PBE+D3(BJ) gives ZrPt$_{3}$Se$_{8}$ in P2/m, No. 10 (under biaxial strain of -0.8% in the (001) plane) a unit-cell parameter a of 6.321 Å, a b-axis lattice constant of 3.722 Å, a length of lattice vector c of 10.85 Å, a ρ$_{calc}$ of 8.511 g/cm3, an average nearest-neighbour interatomic distance of 2.548 Å and a shortest Zr nearest-neighbour distance of 2.681 Å.
PBE predicts that ZrSn$_{3}$S$_{8}$ in R$\bar{3}$m, No. 166 has a calculated band gap of 0.59 eV.
PBEsol predicts that Sn$_{2}$PbSi in R3m, No. 160 has a V/N of 32.2 Å3/atom.
PBEsol predicts that a nanosheet of MgTiO$_{3}$ has a conduction-band effective mass of 1.78 m_e.
PBE predicts that a nanosheet of LuNbN$_{2}$Br$_{2}$ (keeping the ScNbN$_{2}$Br$_{2}$ lattice) (remark: doubtful) has an EA of 5.70 eV.
PET-OMat-S (machine-learned potential) predicts that W$_{3}$CP$_{2}$ in R32, No. 155 has an elastic constant C$_{44}$ of 177.8 GPa.
revTPSS gives SrHfRu$_{6}$Si$_{4}$ in P6/mmm, No. 191 a density of states within about 0.4 eV of the Fermi energy of 0.830 states/eV per atom.
LDA gives WMoGeSi3 in P4mm (+1% biaxial strain in the (001) plane) a density of states within about 0.2 eV of the Fermi energy of 0.113 states/eV per atom, an energy relative to the unstrained structure of 4.130 meV per atom and an average in-plane stress (σ$_{xx}$ + σ$_{yy}$)/2 (tensile > 0) of 4.874 GPa.
PBE predicts that Ti$_{7}$NiSi$_{8}$ in Pm, No. 6 (under biaxial strain of -2.25% in the (001) plane) has a V/N of 14.3 Å3/atom.
SevenNet-0 (machine-learned potential) predicts that YScN$_{2}$ in P4/mmm, No. 123 (+1% uniaxial deformation along [110]) has a V/N of 13.4 Å3/atom.
PET-OMAD-S (machine-learned potential) predicts that MgCdC12 in P6/mmm has a formation energy of 0.12 eV per atom.
HSE06@PBE predicts that ordered W$_{0.5}$Mo$_{0.5}$O$_{3}$ in P4mm, No. 99 (under biaxial strain of -1% in the (001) plane) has a calculated direct gap E$_{g}$,dir of 1.821 eV.
MACE-MPA-0+D3(BJ) (machine-learned potential) predicts that Mo$_{2}$SSe$_{2}$Te in P3m1, No. 156 (under biaxial strain of +1.5% in the (0001) plane) (remark: without LO-TO splitting) has a maximum zone-center phonon frequency (no LO-TO splitting) of 381 cm^-1.
r²SCAN+SOC predicts that GeSb$_{2}$Te$_{4}$ in I$\bar{4}$m2, No. 119 (remark: doubtful: it includes the strain energy of another functional's geometry) has a formation energy of 0.02 eV per atom. Experimentally, GeSb2Te4 (layered tetradymite-like, R-3m) has a formation enthalpy of -79.14 kJ/mol (298 K, silver-saturated, extrapolated from 455-505 K, EMF of galvanic cells).
PBEsol gives CaSn2AsBi in P3m1 a density of states within about 0.2 eV of the Fermi energy of 0.579 states/eV per atom.
HSE06 gives a nanosheet of ordered Sb$_{2}$S$_{1.5}$Se$_{1.5}$ a calculated direct gap E$_{g}$,dir of 1.208 eV.